{"formula": "ZnBi2O6", "sg": "P-31m", "xc": "optPBE-vdW", "remark": "doubtful: it includes the strain energy of another functional's geometry", "ΔHf [eV per atom]": -0.96}
{"formula": "AuCu₂", "sg": "I4/mmm", "xc": "r²SCAN", "DOS within ~0.4 eV of EF [states/eV per atom]": 0.292}
{"formula": "Co₁₂Cu₃Pd", "sg": "P-6m2", "xc": "r²SCAN", "DOS within ~0.4 eV of EF [states/eV per atom]": 0.782, "DOS spin polarization near EF [%]": -66.77, "largest local magnetic moment (spin contribution) [μB]": 1.892, "enthalpy of mixing ΔH_mix from the P-6m2 end members Co₃Cu and Co₃Pd [meV atom⁻¹]": -13.52}
{"formula": "AlAsGa₃N₃", "sg": "Cm", "case": "substitutional Si on the Ga site (next to 4 N), 5.56% Si doping", "xc": "r²SCAN", "a-axis length [Å]": 12.45, "lattice constant b [Å]": 3.366, "unit-cell parameter c [Å]": 5.862, "mean distance between the dopant and its 4 nearest neighbours [Å]": 1.856, "volume change per atom [%]": -0.277}
{"formula": "ScNiGa4", "sg": "P21/m", "case": "Cd substituting for Ga (2-fold site), 1 in 16", "xc": "r²SCAN+rVV10+SOC", "DOS within ~0.4 eV of EF [states/eV per atom]": 0.293}
{"formula": "HfNi₂Ti", "sg": "R-3m", "xc": "GGA-PBEsol", "bulk elastic modulus [GPa]": 149}
{"formula": "Fr₂S₂Te", "sg": "Cmc2₁", "case": "(110) slab, 6.4-Å-thick slab", "xc": "HSE", "calculated electronic band gap [eV]": 2.66}
{"formula": "HfZr₂", "sg": "Cmcm", "case": "(001) slab, 12.7-Å-thick slab", "xc": "GGA-PBEsol", "E_surf [J m⁻²]": 1.79}